First-principles data

We ran r2SCAN on Nb3In in Cmcm and found that its electron-phonon coupling constant λ is 0.427 and its electrons' mean free path at 300 K is 3.808 nm. We ran r2SCAN on Nb3Sb in Pm-3n ((110) in-plane biaxial strain of -1.2%) and found that its electron-phonon coupling constant λ is 0.331 and its electrons' mean free path at 300 K is 5.562 nm. Experimentally, unstrained Nb3Sb (A-15, Pm-3n) has an electron–phonon coupling constant of 0.3 (average over Fermi surface, heat capacity).